Relaxed structures from a DFT study of N on C's site at the Si core of the Frank partial of vacancy type in SiC (P63mc)

They can include metastable forms and reference structures, such as a clean host or a free molecule. Learned potentials proposed many of the starting structures, and made any amorphous part.

The defect in the perfect supercell (C383NSi384, charge +1), relaxed in r2SCAN:
768
Lattice="15.992 -20.1532 0 15.992 20.1532 0 0 0 12.3107" pbc="T T T"
N 15.993 -18.268 -0.001
Si 17.79 -17.628 0
C 17.756 -15.756 0
Si 15.992 -15.106 0
C 10.663 -13.229 0
C 15.992 -13.23 0
C 21.321 -13.229 0
Si 14.214 -12.595 0
Si 19.547 -12.596 0
C 8.886 -10.702 0
C 14.216 -10.704 0
C 19.545 -10.704 0
Si 10.662 -10.078 0
Si 15.992 -10.077 0
Si 21.323 -10.078 0
C 10.662 -8.191 0
C 15.992 -8.191 0
C 21.322 -8.19 0
Si 7.108 -7.558 0
Si 12.438 -7.558 0
Si 17.769 -7.558 0
Si 23.1 -7.558 0
C 7.107 -5.663 0
C 12.438 -5.664 0
C 17.769 -5.665 0
C 23.1 -5.663 0
Si 5.331 -5.04 0
Si 10.662 -5.04 0
Si 15.992 -5.04 0
Si 21.323 -5.04 0
Si 26.653 -5.04 0
C 10.661 -3.151 0
C 15.992 -3.152 0
C 21.323 -3.151 0
C 5.33 -3.15 0
C 26.655 -3.149 0
Si 3.556 -2.522 0
Si 8.885 -2.52 0
Si 14.215 -2.52 0
Si 19.546 -2.52 0
Si 24.875 -2.521 0
C 3.553 -0.624 0
C 8.883 -0.625 0
C 14.215 -0.625 0
C 19.547 -0.625 0
C 24.879 -0.625 0
C 30.215 -0.608 0
Si 5.335 -0.003 0
Si 10.662 -0.002 0
Si 15.992 -0.001 0
Si 21.323 -0.001 0
Si 26.652 -0.002 0
C 5.326 1.886 0
C 10.659 1.887 0
C 15.992 1.887 0
C 21.325 1.887 0
C 26.658 1.887 0
Si 7.108 2.519 0
Si 12.438 2.519 0
Si 17.769 2.519 0
Si 23.1 2.519 0
Si 28.425 2.522 0
C 7.104 4.413 0
C 12.437 4.413 0
C 17.769 4.413 0
C 23.101 4.413 0
C 28.43 4.411 0
Si 5.332 5.039 0
Si 10.661 5.037 0
Si 15.992 5.037 0
Si 21.322 5.037 0
Si 26.649 5.039 0
C 10.661 6.926 0
C 15.992 6.926 0
C 21.324 6.926 0
Si 8.885 7.557 0
Si 14.215 7.557 0
Si 19.546 7.557 0
Si 24.876 7.557 0
C 8.884 9.452 0
C 14.215 9.453 0
C 19.546 9.453 0
Si 10.662 10.075 0
Si 15.992 10.075 0
Si 21.323 10.076 0
C 10.662 11.965 0
C 15.992 11.967 0
C 21.323 11.966 0
Si 12.438 12.595 0
Si 17.769 12.595 0
C 12.439 14.492 0
C 17.768 14.493 0
Si 15.992 15.111 0
C 15.992 17.007 0
Si 14.216 17.63 0
Si 15.992 20.122 0
C 15.111 -15.755 1.528
Si 13.322 -15.116 1.537
Si 18.658 -15.116 1.544
C 13.33 -13.233 1.539
C 18.655 -13.233 1.537
Si 11.549 -12.597 1.539
Si 16.881 -12.595 1.54
C 11.552 -10.704 1.539
C 16.88 -10.705 1.539
C 22.211 -10.703 1.539
Si 7.996 -10.078 1.539
Si 13.327 -10.078 1.539
Si 18.658 -10.078 1.539
C 7.996 -8.189 1.539
C 13.327 -8.191 1.539
C 18.657 -8.191 1.539
C 23.988 -8.189 1.539
Si 9.773 -7.559 1.539
Si 15.104 -7.558 1.539
Si 20.434 -7.558 1.539
Si 25.765 -7.558 1.539
C 9.773 -5.664 1.539
C 15.104 -5.665 1.539
C 20.434 -5.664 1.539
C 25.765 -5.663 1.539
Si 7.996 -5.04 1.539
Si 13.327 -5.04 1.539
Si 18.657 -5.04 1.539
Si 23.988 -5.04 1.539
C 7.995 -3.151 1.539
C 13.326 -3.152 1.539
C 18.658 -3.152 1.539
C 23.989 -3.151 1.539
C 2.663 -3.145 1.539
C 29.32 -3.145 1.537
Si 6.22 -2.521 1.539
Si 11.55 -2.52 1.539
Si 16.881 -2.52 1.539
Si 22.211 -2.52 1.539
Si 27.54 -2.521 1.539
C 0.885 -0.607 1.533
C 6.217 -0.625 1.539
C 11.549 -0.625 1.539
C 16.881 -0.626 1.539
C 22.213 -0.625 1.539
C 27.545 -0.624 1.538
Si 2.672 -0.007 1.538
Si 7.997 -0.002 1.539
Si 13.327 -0.002 1.539
Si 18.658 -0.001 1.539
Si 23.988 -0.002 1.539
Si 29.316 -0.007 1.545
C 2.645 1.884 1.532
C 7.992 1.887 1.538
C 13.326 1.887 1.539
C 18.659 1.887 1.539
C 23.992 1.887 1.539
C 29.337 1.884 1.526
Si 4.443 2.521 1.535
Si 9.773 2.519 1.539
Si 15.104 2.518 1.539
Si 20.435 2.519 1.539
Si 25.765 2.519 1.539
C 4.438 4.412 1.538
C 9.771 4.413 1.539
C 15.103 4.413 1.539
C 20.436 4.413 1.539
C 25.767 4.412 1.539
Si 7.996 5.038 1.539
Si 13.326 5.037 1.539
Si 18.657 5.037 1.539
Si 23.987 5.038 1.539
C 7.995 6.925 1.539
C 13.326 6.926 1.539
C 18.658 6.926 1.539
C 23.99 6.925 1.539
Si 6.22 7.558 1.539
Si 11.55 7.557 1.539
Si 16.881 7.557 1.539
Si 22.211 7.557 1.539
C 11.55 9.453 1.539
C 16.881 9.453 1.539
C 22.212 9.452 1.539
Si 7.997 10.076 1.539
Si 13.327 10.075 1.539
Si 18.657 10.075 1.539
C 13.327 11.966 1.539
C 18.657 11.966 1.539
Si 15.103 12.595 1.539
Si 20.434 12.595 1.539
C 15.104 14.493 1.539
C 20.433 14.492 1.539
Si 13.327 15.113 1.538
Si 18.657 15.113 1.539
Si 16.88 17.63 1.538
Si 15.093 -17.627 1.558
C 15.995 -18.269 3.06
Si 17.772 -17.631 3.083
C 17.769 -15.742 3.079
Si 15.997 -15.116 3.081
C 10.664 -13.229 3.078
C 15.991 -13.233 3.075
C 21.321 -13.229 3.077
Si 14.215 -12.596 3.079
Si 19.547 -12.597 3.078
C 8.886 -10.702 3.078
C 14.216 -10.705 3.077
C 19.545 -10.704 3.077
Si 10.661 -10.078 3.078
Si 15.992 -10.077 3.078
Si 21.323 -10.078 3.078
C 10.662 -8.19 3.078
C 15.992 -8.191 3.078
C 21.322 -8.19 3.078
Si 7.108 -7.558 3.078
Si 12.438 -7.558 3.078
Si 17.769 -7.558 3.078
Si 23.099 -7.558 3.078
C 7.107 -5.663 3.078
C 12.438 -5.664 3.078
C 17.769 -5.665 3.078
C 23.1 -5.664 3.078
Si 5.331 -5.04 3.078
Si 10.661 -5.04 3.078
Si 15.992 -5.04 3.078
Si 21.323 -5.04 3.078
Si 26.653 -5.04 3.078
C 10.661 -3.151 3.078
C 15.992 -3.152 3.078
C 21.324 -3.151 3.078
C 5.329 -3.149 3.077
C 26.655 -3.15 3.077
Si 3.555 -2.521 3.079
Si 8.885 -2.52 3.078
Si 14.215 -2.52 3.078
Si 19.546 -2.52 3.078
Si 24.876 -2.521 3.078
C 3.55 -0.624 3.077
C 8.882 -0.625 3.078
C 14.215 -0.625 3.078
C 19.547 -0.625 3.078
C 24.88 -0.625 3.077
C 30.207 -0.625 3.078
Si 5.331 -0.002 3.077
Si 10.661 -0.002 3.078
Si 15.992 -0.001 3.078
Si 21.323 -0.001 3.078
Si 26.653 -0.003 3.078
C 5.321 1.887 3.075
C 10.659 1.887 3.078
C 15.992 1.887 3.078
C 21.325 1.887 3.078
C 26.662 1.887 3.074
Si 7.106 2.519 3.076
Si 12.438 2.519 3.078
Si 17.769 2.519 3.078
Si 23.1 2.519 3.078
Si 28.433 2.521 3.08
C 7.104 4.412 3.077
C 12.437 4.413 3.078
C 17.769 4.413 3.078
C 23.102 4.413 3.078
C 28.435 4.412 3.076
Si 5.332 5.038 3.079
Si 10.661 5.037 3.078
Si 15.992 5.037 3.078
Si 21.323 5.037 3.078
Si 26.652 5.038 3.078
C 10.66 6.926 3.078
C 15.992 6.926 3.078
C 21.324 6.926 3.078
Si 8.885 7.557 3.078
Si 14.215 7.557 3.078
Si 19.546 7.557 3.078
Si 24.876 7.557 3.078
C 8.884 9.452 3.078
C 14.215 9.453 3.078
C 19.546 9.453 3.078
Si 10.662 10.075 3.078
Si 15.992 10.075 3.078
Si 21.323 10.075 3.078
C 10.662 11.965 3.078
C 15.992 11.966 3.078
C 21.323 11.965 3.078
Si 12.438 12.595 3.078
Si 17.769 12.595 3.078
C 12.439 14.493 3.077
C 17.769 14.493 3.078
Si 15.993 15.113 3.077
C 15.993 17.008 3.076
Si 14.214 17.631 3.079
Si 15.988 20.146 3.083
Si 15.1 -17.632 4.617
C 15.105 -15.742 4.615
Si 13.326 -15.113 4.617
Si 18.661 -15.114 4.619
C 13.328 -13.229 4.616
C 18.656 -13.229 4.616
Si 11.549 -12.595 4.617
Si 16.881 -12.597 4.617
C 11.551 -10.703 4.617
C 16.88 -10.705 4.616
C 22.21 -10.702 4.616
Si 7.996 -10.078 4.617
Si 13.326 -10.078 4.617
Si 18.657 -10.078 4.616
C 7.996 -8.189 4.616
C 13.327 -8.191 4.616
C 18.657 -8.191 4.616
C 23.988 -8.189 4.617
Si 9.773 -7.558 4.617
Si 15.104 -7.559 4.617
Si 20.434 -7.559 4.617
Si 25.765 -7.558 4.617
C 9.773 -5.664 4.616
C 15.104 -5.665 4.617
C 20.434 -5.664 4.617
C 25.766 -5.663 4.616
Si 7.996 -5.04 4.617
Si 13.327 -5.04 4.617
Si 18.657 -5.04 4.617
Si 23.988 -5.04 4.617
C 7.995 -3.15 4.616
C 13.326 -3.152 4.617
C 18.658 -3.152 4.617
C 23.99 -3.151 4.616
C 2.665 -3.149 4.616
C 29.319 -3.15 4.617
Si 6.22 -2.52 4.617
Si 11.55 -2.52 4.617
Si 16.881 -2.52 4.617
Si 22.211 -2.52 4.617
Si 27.541 -2.521 4.617
C 0.888 -0.623 4.615
C 6.216 -0.624 4.616
C 11.548 -0.625 4.617
C 16.881 -0.626 4.617
C 22.214 -0.625 4.616
C 27.543 -0.625 4.616
Si 2.666 -0.002 4.617
Si 7.996 -0.001 4.616
Si 13.327 -0.002 4.617
Si 18.658 -0.001 4.617
Si 23.989 -0.002 4.617
Si 29.316 -0.004 4.619
C 2.663 1.887 4.616
C 7.991 1.887 4.615
C 13.325 1.887 4.617
C 18.659 1.887 4.617
C 23.993 1.887 4.615
C 29.322 1.886 4.615
Si 4.442 2.52 4.617
Si 9.771 2.519 4.616
Si 15.103 2.518 4.617
Si 20.435 2.519 4.617
Si 25.768 2.519 4.616
C 4.441 4.412 4.617
C 9.771 4.413 4.616
C 15.103 4.413 4.617
C 20.436 4.413 4.617
C 25.769 4.412 4.616
Si 7.996 5.037 4.616
Si 13.326 5.037 4.617
Si 18.657 5.037 4.617
Si 23.988 5.037 4.617
C 7.994 6.925 4.616
C 13.326 6.926 4.617
C 18.658 6.926 4.617
C 23.99 6.925 4.617
Si 6.22 7.557 4.617
Si 11.55 7.557 4.617
Si 16.881 7.557 4.617
Si 22.211 7.557 4.617
C 11.55 9.452 4.617
C 16.881 9.453 4.617
C 22.212 9.452 4.616
Si 7.996 10.075 4.617
Si 13.327 10.075 4.617
Si 18.658 10.075 4.617
C 13.327 11.966 4.616
C 18.657 11.966 4.617
Si 15.104 12.595 4.616
Si 20.434 12.595 4.617
C 15.104 14.493 4.616
C 20.434 14.491 4.617
Si 13.326 15.112 4.617
Si 18.658 15.113 4.617
Si 16.882 17.631 4.617
C 15.994 -18.267 6.156
Si 17.77 -17.633 6.155
C 17.769 -15.741 6.155
Si 15.994 -15.114 6.155
C 10.663 -13.229 6.155
C 15.991 -13.23 6.155
C 21.321 -13.228 6.155
Si 14.215 -12.595 6.155
Si 19.547 -12.595 6.155
C 8.885 -10.702 6.155
C 14.215 -10.704 6.155
C 19.545 -10.703 6.155
Si 10.661 -10.078 6.155
Si 15.992 -10.078 6.155
Si 21.323 -10.078 6.155
C 10.662 -8.19 6.155
C 15.992 -8.192 6.155
C 21.323 -8.19 6.155
Si 7.108 -7.558 6.155
Si 12.438 -7.558 6.155
Si 17.769 -7.559 6.155
Si 23.1 -7.558 6.155
C 7.107 -5.663 6.155
C 12.438 -5.664 6.155
C 17.769 -5.665 6.155
C 23.1 -5.663 6.155
Si 5.331 -5.04 6.155
Si 10.661 -5.04 6.155
Si 15.992 -5.04 6.155
Si 21.323 -5.04 6.155
Si 26.653 -5.041 6.155
C 10.66 -3.151 6.155
C 15.992 -3.152 6.155
C 21.324 -3.151 6.155
C 26.655 -3.15 6.155
C 5.33 -3.15 6.155
Si 3.555 -2.521 6.155
Si 8.884 -2.52 6.155
Si 14.215 -2.52 6.155
Si 19.546 -2.52 6.155
Si 24.876 -2.521 6.155
C 3.552 -0.624 6.155
C 8.882 -0.625 6.155
C 14.215 -0.625 6.155
C 19.548 -0.625 6.155
C 24.879 -0.625 6.155
C 30.208 -0.625 6.155
Si 5.331 -0.001 6.155
Si 10.661 -0.002 6.155
Si 15.992 -0.001 6.155
Si 21.324 -0.001 6.155
Si 26.652 -0.003 6.155
C 5.327 1.887 6.155
C 10.658 1.887 6.155
C 15.992 1.887 6.155
C 21.326 1.887 6.155
C 26.658 1.887 6.155
Si 7.107 2.519 6.155
Si 12.437 2.519 6.155
Si 17.769 2.518 6.155
Si 23.102 2.519 6.155
Si 28.43 2.519 6.155
C 7.106 4.413 6.155
C 12.437 4.413 6.155
C 17.769 4.413 6.155
C 23.103 4.413 6.155
C 28.433 4.412 6.155
Si 5.332 5.038 6.155
Si 10.661 5.037 6.155
Si 15.992 5.037 6.155
Si 21.323 5.037 6.155
Si 26.653 5.038 6.155
C 10.66 6.926 6.155
C 15.992 6.926 6.155
C 21.324 6.926 6.155
Si 8.884 7.557 6.155
Si 14.215 7.557 6.155
Si 19.546 7.557 6.155
Si 24.876 7.557 6.155
C 8.884 9.451 6.155
C 14.215 9.453 6.155
C 19.546 9.453 6.155
Si 10.661 10.075 6.155
Si 15.992 10.075 6.155
Si 21.323 10.075 6.155
C 10.661 11.965 6.155
C 15.992 11.966 6.155
C 21.323 11.965 6.155
Si 12.438 12.595 6.155
Si 17.769 12.595 6.155
C 12.439 14.491 6.155
C 17.769 14.492 6.155
Si 15.993 15.113 6.155
C 15.992 17.005 6.155
Si 14.215 17.631 6.155
Si 15.991 20.149 6.155
Si 15.1 -17.632 7.693
C 15.105 -15.742 7.696
Si 13.326 -15.114 7.694
Si 18.661 -15.114 7.691
C 13.328 -13.229 7.694
C 18.656 -13.229 7.695
Si 11.549 -12.596 7.694
Si 16.881 -12.597 7.694
C 11.551 -10.703 7.694
C 16.88 -10.705 7.695
C 22.21 -10.702 7.695
Si 7.996 -10.078 7.694
Si 13.326 -10.078 7.694
Si 18.657 -10.078 7.695
C 7.996 -8.189 7.694
C 13.327 -8.191 7.694
C 18.657 -8.191 7.695
C 23.988 -8.189 7.694
Si 9.773 -7.558 7.694
Si 15.104 -7.559 7.694
Si 20.434 -7.559 7.694
Si 25.765 -7.558 7.694
C 9.773 -5.664 7.694
C 15.104 -5.665 7.694
C 20.434 -5.664 7.694
C 25.766 -5.663 7.694
Si 7.996 -5.04 7.694
Si 13.327 -5.04 7.694
Si 18.657 -5.04 7.694
Si 23.988 -5.04 7.694
C 7.995 -3.15 7.694
C 13.326 -3.152 7.694
C 18.658 -3.152 7.694
C 23.99 -3.151 7.694
C 2.665 -3.149 7.694
C 29.32 -3.15 7.694
Si 6.22 -2.52 7.694
Si 11.55 -2.52 7.694
Si 16.881 -2.52 7.694
Si 22.211 -2.52 7.694
Si 27.541 -2.521 7.694
C 0.888 -0.623 7.695
C 6.216 -0.624 7.695
C 11.548 -0.625 7.694
C 16.881 -0.626 7.694
C 22.214 -0.625 7.695
C 27.544 -0.625 7.694
Si 2.666 -0.002 7.693
Si 7.996 -0.001 7.695
Si 13.327 -0.002 7.694
Si 18.658 -0.001 7.694
Si 23.989 -0.002 7.694
Si 29.316 -0.004 7.692
C 2.663 1.887 7.695
C 7.991 1.887 7.695
C 13.325 1.887 7.694
C 18.659 1.887 7.694
C 23.993 1.887 7.695
C 29.322 1.886 7.696
Si 4.442 2.52 7.694
Si 9.771 2.519 7.695
Si 15.103 2.518 7.694
Si 20.435 2.519 7.694
Si 25.767 2.519 7.695
C 4.441 4.412 7.694
C 9.771 4.413 7.695
C 15.103 4.413 7.694
C 20.436 4.413 7.694
C 25.769 4.412 7.695
Si 7.996 5.037 7.694
Si 13.326 5.037 7.694
Si 18.657 5.037 7.694
Si 23.988 5.037 7.694
C 7.994 6.925 7.695
C 13.326 6.926 7.694
C 18.658 6.926 7.694
C 23.99 6.925 7.694
Si 6.22 7.557 7.694
Si 11.55 7.557 7.694
Si 16.881 7.557 7.694
Si 22.211 7.557 7.694
C 11.55 9.452 7.694
C 16.881 9.453 7.694
C 22.212 9.452 7.694
Si 7.996 10.075 7.694
Si 13.327 10.075 7.694
Si 18.658 10.075 7.694
C 13.327 11.966 7.694
C 18.657 11.966 7.694
Si 15.104 12.595 7.694
Si 20.434 12.595 7.694
C 15.104 14.493 7.695
C 20.434 14.491 7.694
Si 13.327 15.112 7.694
Si 18.658 15.113 7.694
Si 16.882 17.631 7.693
Si 17.772 -17.631 9.228
C 17.769 -15.743 9.232
Si 15.997 -15.116 9.23
C 10.664 -13.229 9.233
C 15.991 -13.233 9.236
C 21.321 -13.229 9.234
Si 14.215 -12.596 9.232
Si 19.547 -12.597 9.233
C 8.886 -10.702 9.233
C 14.216 -10.705 9.233
C 19.545 -10.704 9.234
Si 10.661 -10.078 9.233
Si 15.992 -10.078 9.233
Si 21.323 -10.078 9.233
C 10.662 -8.19 9.233
C 15.992 -8.191 9.233
C 21.322 -8.19 9.233
Si 7.108 -7.558 9.233
Si 12.438 -7.558 9.233
Si 17.769 -7.558 9.233
Si 23.099 -7.558 9.233
C 7.107 -5.663 9.233
C 12.438 -5.664 9.233
C 17.769 -5.665 9.233
C 23.1 -5.664 9.233
Si 5.331 -5.04 9.233
Si 10.662 -5.04 9.233
Si 15.992 -5.04 9.233
Si 21.323 -5.04 9.233
Si 26.653 -5.04 9.233
C 10.661 -3.151 9.233
C 15.992 -3.152 9.233
C 21.324 -3.151 9.233
C 5.329 -3.149 9.233
C 26.655 -3.15 9.233
Si 3.555 -2.521 9.232
Si 8.885 -2.52 9.233
Si 14.215 -2.52 9.233
Si 19.546 -2.52 9.233
Si 24.876 -2.521 9.233
C 3.55 -0.624 9.234
C 8.882 -0.625 9.233
C 14.215 -0.625 9.233
C 19.547 -0.625 9.233
C 24.88 -0.625 9.234
C 30.208 -0.625 9.232
Si 5.331 -0.002 9.233
Si 10.661 -0.002 9.233
Si 15.992 -0.001 9.233
Si 21.323 -0.001 9.233
Si 26.653 -0.003 9.232
C 5.321 1.887 9.236
C 10.659 1.887 9.233
C 15.992 1.887 9.233
C 21.325 1.887 9.233
C 26.662 1.886 9.237
Si 7.106 2.519 9.235
Si 12.438 2.519 9.233
Si 17.769 2.518 9.233
Si 23.1 2.519 9.233
Si 28.433 2.521 9.231
C 7.104 4.412 9.234
C 12.437 4.413 9.233
C 17.769 4.413 9.233
C 23.102 4.413 9.233
C 28.434 4.412 9.235
Si 5.331 5.038 9.232
Si 10.661 5.037 9.233
Si 15.992 5.037 9.233
Si 21.323 5.037 9.233
Si 26.652 5.038 9.233
C 10.661 6.926 9.233
C 15.992 6.926 9.233
C 21.324 6.926 9.233
Si 8.885 7.557 9.233
Si 14.215 7.557 9.233
Si 19.546 7.557 9.233
Si 24.876 7.557 9.233
C 8.884 9.452 9.233
C 14.215 9.453 9.233
C 19.546 9.453 9.233
Si 10.662 10.075 9.233
Si 15.992 10.075 9.233
Si 21.323 10.075 9.233
C 10.662 11.965 9.233
C 15.992 11.966 9.233
C 21.323 11.965 9.233
Si 12.438 12.595 9.233
Si 17.769 12.595 9.233
C 12.439 14.493 9.234
C 17.769 14.493 9.233
Si 15.993 15.113 9.233
C 15.993 17.008 9.234
Si 14.214 17.631 9.231
Si 15.988 20.146 9.227
C 15.996 -18.27 9.251
Si 15.094 -17.628 10.753
C 15.111 -15.756 10.783
Si 13.322 -15.116 10.774
Si 18.658 -15.116 10.767
C 13.331 -13.233 10.772
C 18.655 -13.233 10.774
Si 11.549 -12.597 10.772
Si 16.881 -12.595 10.771
C 11.552 -10.704 10.772
C 16.88 -10.705 10.772
C 22.211 -10.703 10.772
Si 7.996 -10.078 10.772
Si 13.327 -10.078 10.772
Si 18.658 -10.078 10.772
C 7.996 -8.189 10.772
C 13.327 -8.191 10.772
C 18.657 -8.191 10.772
C 23.988 -8.189 10.772
Si 9.773 -7.559 10.772
Si 15.104 -7.558 10.772
Si 20.434 -7.558 10.772
Si 25.765 -7.558 10.772
C 9.773 -5.664 10.772
C 15.104 -5.665 10.772
C 20.434 -5.664 10.772
C 25.766 -5.662 10.772
Si 7.996 -5.04 10.772
Si 13.327 -5.04 10.772
Si 18.657 -5.04 10.772
Si 23.988 -5.04 10.772
C 7.995 -3.151 10.772
C 13.326 -3.152 10.772
C 18.658 -3.152 10.772
C 23.989 -3.151 10.772
C 2.663 -3.145 10.772
C 29.32 -3.145 10.773
Si 6.22 -2.521 10.772
Si 11.55 -2.52 10.772
Si 16.881 -2.52 10.772
Si 22.211 -2.52 10.772
Si 27.54 -2.522 10.772
C 0.885 -0.607 10.777
C 6.217 -0.625 10.772
C 11.549 -0.625 10.772
C 16.881 -0.626 10.772
C 22.213 -0.625 10.772
C 27.545 -0.624 10.773
Si 2.672 -0.007 10.772
Si 7.997 -0.002 10.772
Si 13.327 -0.002 10.772
Si 18.658 -0.001 10.772
Si 23.988 -0.002 10.772
Si 29.316 -0.007 10.766
C 2.645 1.884 10.779
C 7.992 1.887 10.772
C 13.326 1.887 10.772
C 18.659 1.887 10.772
C 23.992 1.887 10.772
C 29.337 1.884 10.785
Si 4.443 2.521 10.775
Si 9.773 2.519 10.772
Si 15.104 2.518 10.772
Si 20.435 2.519 10.772
Si 25.765 2.519 10.772
C 4.438 4.412 10.773
C 9.771 4.413 10.772
C 15.103 4.413 10.772
C 20.436 4.413 10.772
C 25.767 4.412 10.772
Si 7.996 5.038 10.772
Si 13.326 5.037 10.772
Si 18.657 5.037 10.772
Si 23.987 5.038 10.772
C 7.995 6.925 10.772
C 13.326 6.926 10.772
C 18.658 6.926 10.772
C 23.99 6.925 10.772
Si 6.22 7.558 10.772
Si 11.55 7.557 10.772
Si 16.881 7.557 10.772
Si 22.211 7.557 10.772
C 11.55 9.453 10.772
C 16.881 9.453 10.772
C 22.212 9.452 10.772
Si 7.997 10.076 10.772
Si 13.327 10.075 10.772
Si 18.657 10.075 10.772
C 13.327 11.966 10.772
C 18.657 11.966 10.772
Si 15.104 12.595 10.772
Si 20.434 12.595 10.772
C 15.104 14.493 10.772
C 20.433 14.493 10.772
Si 13.326 15.113 10.773
Si 18.657 15.113 10.771
Si 16.88 17.631 10.773
